Crystal  Space group  Method  Remark  Result
rhombohedral calcium palladium hydride CaPdH6  R-3m  HLE17  -  hole eff. mass (directional harmonic avg.) 0.439 m₀
ScGe2SbSe5  Cm  r²SCAN  -  hole eff. mass (directional harmonic avg.) 0.264 m₀
orthorhombic K3RbCl4F4  Amm2  WC  doubtful  hole eff. mass (directional harmonic avg.) 3.325 m₀
triclinic CdSc2SeTe3  P1  LDA  -  hole eff. mass (directional harmonic avg.) 1.534 m₀; shear modulus (VRH average) 8.08 GPa; E_VRH 21.95 GPa; Poisson's ratio from the Hill-averaged bulk and shear moduli 0.358; v_L (polycrystal) 2.738 km s⁻¹
cubic rubidium barium arsenide RbBaAs  F-43m  MGGAC  doubtful  hole eff. mass (directional harmonic avg.) 1.392 m₀
tetragonal copper zinc chloride Cu2ZnCl4  I-42m  GFN1-xTB (tight binding)  doubtful  hole eff. mass (directional harmonic avg.) 4.685 m₀
trigonal Cd3ZnS2Te2  P3m1  LAK  -  hole eff. mass (directional harmonic avg.) 0.349 m₀
rhombohedral ZnInAsSe  R3m  PBEsol+D3  doubtful: the gap is so narrow that the bands may be inverted  hole eff. mass (directional harmonic avg.) 0.075 m₀
cubic Li3PTe4  P-43m  MVS  -  hole eff. mass (directional harmonic avg.) 1.452 m₀
tetragonal Cs2SiCl5Br  I4mm  PBEsol  -  hole eff. mass (directional harmonic avg.) 1.475 m₀; shear modulus (VRH average) 6.14 GPa; E_VRH 15.58 GPa; elastic stiffness constant C11 21.32 GPa; elastic stiffness constant C12 5.70 GPa
trigonal ordered InP0.5Sb0.5  P3m1  HISS  doubtful: the gap is so narrow that the bands may be inverted  hole eff. mass (directional harmonic avg.) 0.140 m₀
tetragonal sodium lithium aluminum telluride NaLiAl2Te4  I-4  mBEEF  -  hole eff. mass (directional harmonic avg.) 0.592 m₀
rhombohedral Sn2Ge2SSe3  R3m  PBEsol  doubtful: the gap is so narrow that the bands may be inverted  hole eff. mass (directional harmonic avg.) 0.346 m₀
orthorhombic ordered AlAs0.6Sb0.4  Imm2  r²SCAN  -  hole eff. mass (directional harmonic avg.) 0.313 m₀
tetragonal KNaLiVS4  I-4  MVS  -  hole eff. mass (directional harmonic avg.) 1.267 m₀
tetragonal B2NP  P-4m2  r²SCAN  -  hole eff. mass (directional harmonic avg.) 0.276 m₀
monoclinic Hf2GeS4Se2  Cm  LDA  doubtful: the gap is so narrow that the bands may be inverted  hole eff. mass (directional harmonic avg.) 0.348 m₀
SrGeBr6  Fm-3m  PBEsol  doubtful: the gap is so narrow that the bands may be inverted  hole eff. mass (directional harmonic avg.) 1.545 m₀
Ga2BP3  I-4m2  TASK  -  hole eff. mass (directional harmonic avg.) 0.239 m₀
MgHg2Cl6  C2/m  HSE06+D3(BJ)  doubtful  hole eff. mass (directional harmonic avg.) 2.102 m₀
trigonal potassium lithium magnesium telluride KLiMgTe2  P3m1  PBEsol  -  hole eff. mass (directional harmonic avg.) 0.606 m₀; shear modulus (VRH average) 13.43 GPa; E_VRH 33.81 GPa; elastic stiffness constant C11 45.14 GPa; elastic stiffness constant C12 17.86 GPa
tetragonal gold copper vanadium telluride Au2CuVTe4  P-42m  PBEsol  doubtful: the gap is so narrow that the bands may be inverted  hole eff. mass (directional harmonic avg.) 0.280 m₀
tetragonal ordered In0.8Ga0.2N  I-4  TASK  -  hole eff. mass (directional harmonic avg.) 0.183 m₀
LaY3O8  Cm  vdW-DF-cx  -  hole eff. mass (directional harmonic avg.) 1.540 m₀